Simulation summary

[r2SCAN] CuBeS2 (I-42d, No. 122): D_calc = 3.58 g cm⁻³, cohesive energy of the solid = 4.07 eV atom⁻¹, D(E_F) = 0.627 per eV per atom
[r2SCAN] RbOsO3 (R-3m, No. 166): D_calc = 7.48 g cm⁻³, energy relative to competing phases = -27 meV per atom, cohesive energy of the solid = 4.89 eV atom⁻¹
[r2SCAN] gamma-Li3PS4: D_calc = 1.90 g cm⁻³, energy relative to competing phases = -27 meV per atom, cohesive energy of the solid = 3.57 eV atom⁻¹
[r2SCAN] BaMgSi (P-62m, No. 189): D_calc = 3.66 g cm⁻³, energy relative to competing phases = 151 meV per atom, cohesive energy of the solid = 3.13 eV atom⁻¹, D(E_F) = 0.07 per eV per atom [expt.: BaMgSi (anti-PbFCl type, P4/nmm): density = 3.76 g/cm³ (from cell volume, X-ray)]
[r²SCAN+U] NiFeF6 (P-1, No. 2): D_calc = 4.08 g cm⁻³, D(E_F) = 0.083 per eV per atom
[r2SCAN] Ti4Au4N3 (R-3m, No. 166): D_calc = 11.75 g cm⁻³, cohesive energy of the solid = 5.43 eV atom⁻¹, D(E_F) = 0.433 per eV per atom
[r2SCAN] ordered Hf0.5Zr0.5Pd (Amm2, No. 38): D_calc = 10.69 g cm⁻³, energy relative to competing phases = 0 meV per atom, cohesive energy of the solid = 5.74 eV atom⁻¹, D(E_F) = 0.53 per eV per atom
[r2SCAN] Cs2CuBeF6 (P21/m): D_calc = 4.29 g cm⁻³, energy relative to competing phases = 15 meV per atom, cohesive energy of the solid = 4.29 eV atom⁻¹
[r2SCAN] Li3LaAs2 (P-3m1): D_calc = 4.44 g cm⁻³, energy relative to competing phases = -19 meV per atom, cohesive energy of the solid = 3.58 eV atom⁻¹
[r2SCAN] YPt2Si2 (I4/mmm, No. 139): D_calc = 10.39 g cm⁻³, energy relative to competing phases = 73 meV per atom, cohesive energy of the solid = 6.06 eV atom⁻¹, D(E_F) = 0.54 per eV per atom
[r2SCAN] Hf4CoP (I422): D_calc = 12.51 g cm⁻³, energy relative to competing phases = 57 meV per atom, cohesive energy of the solid = 6.25 eV atom⁻¹, D(E_F) = 0.98 per eV per atom
[rev-vdW-DF2] N2S3O5 (Cm, No. 8): D_calc = 2.01 g cm⁻³, energy relative to competing phases = 306 meV per atom